Crystal & Space group & Case & Method & Result & experimental value \\
\hline
wolframite-type MgWO4 & - & - & r2SCAN+rVV10 & crystallographic density D_x 6.96 g/cm3; E_hull (compound itself excluded from the hull) -110 meV per atom; cohesive energy 6.30 eV atom⁻¹ & density = 6.8 g/cm³ (monoclinic) \\
Mg3HgO4 & Pm-3m & - & r2SCAN+rVV10 & bulk modulus K 157 GPa & - \\
orthorhombic LiInS2 & - & - & r2SCAN+rVV10 & crystallographic density D_x 3.43 g/cm3; E_hull (compound itself excluded from the hull) -48 meV per atom; cohesive energy 3.72 eV atom⁻¹ & density = 3.54 g/cm³ (orthorhombic) \\
Ta2C & P-31m & (11-22)-oriented surface & r2SCAN & electron work function 3.86 eV & - \\
Sr2Ca2Sb2O & I4/mmm & - & derived from AMSET without the carriers' screening of phonons (r2SCAN's bands fitted to HSE06's, with spin-orbit coupling), and from the phonons' Boltzmann equation (r2SCAN+rVV10) & p-type zT_max at 600 K with κ_lat extrapolated from 300 K 0.161 & - \\
ErNiRh2B & P4/mmm & (111)-oriented surface, no spin & r2SCAN & surface energy γ 2.22 J m⁻² & - \\
ThTe3 & P21/m & - & HSE06+D3 & calculated E_g^dir 0.80 eV; crystallographic density D_x 7.74 g/cm3; E_hull (compound itself excluded from the hull) 12 meV per atom & density = 7.4 g/cm³ (ZrSe3 type, monoclinic, measured density, direct density measurement) \\
SrMnPF & P4/nmm & - & r2SCAN & largest atom-resolved magnetic moment 3.74 μB; magnetization 0.00 T; energy of the lowest non-ferromagnetic order relative to the ferromagnetic state -568 meV per magnetic atom & - \\